Simulation summary

Task: estimate the r2SCAN+rVV10 result for P-3m1 BaMg2Sb2(10-11) on P63/mmc MoSe2(0001), fit 2.
Answer: work of separation (WoS) 0.377 J m⁻², shortest distance across the interface 2.89 Å and interface dipole Δ -0.346 eV

Q: What does r2SCAN+rVV10 give for a CoPt (100)/tetragonal HfO2 (001) stack, fit 2?
A: The shortest distance across the interface is 1.97 Å and the interface dipole Δ is -0.102 eV.

Task: estimate the r2SCAN+rVV10 with HSE06 band edges result for Pna21 CdP2(100) on I4/mmm Bi2O2Se(112).
Answer: valence band lineup (CdP2 measured from Bi2O2Se) 0.509 eV and conduction band lineup (CdP2 measured from Bi2O2Se) 1.68 eV

Q: What does r2SCAN+rVV10 with HSE06 band edges give for F-43m YPtSb(110) on R-3m MgAl2Se4(0001)?
A: The valence band lineup (YPtSb measured from MgAl2Se4) is 2.04 eV and the conduction band lineup (YPtSb measured from MgAl2Se4) is 0.723 eV.

Task: estimate the r2SCAN+rVV10 result for P42/mnm MoO2(100) on I4/mmm ZrAl3(001).
Answer: work of separation (WoS) 2.37 J m⁻², shortest distance across the interface 1.76 Å and CPD 1.96 eV

Task: estimate the r2SCAN+rVV10 result for a Si (110)/Tl2PtCl6 (110) stack, fit 2.
Answer: work of separation (WoS) 1.26 J m⁻², shortest distance across the interface 2.12 Å and interface dipole Δ -0.357 eV

Q: What does r2SCAN+rVV10 with HSE06 band edges give for a film of Hf5Te4 (110) on MgPdF6 (11-20) (remark: this method failed a lab check: a barrier's change between two metals on one substrate)?
A: The n-type Schottky barrier height is 0.759 eV and the p-type Schottky barrier height is 3.48 eV.

Q: What does r²SCAN give for orthorhombic Fe3B (Pnma)?
A: The theoretical density is 7.45 g/cm^3, the energy above the lowest-energy combination of other phases is 21 meV atom⁻¹, the cohesive energy is 5.21 eV/atom and the total DOS at the Fermi energy is 0.43 per eV per atom.
In experiments on Fe3B (tetragonal, I-4), the density is 7.3 g/cm³.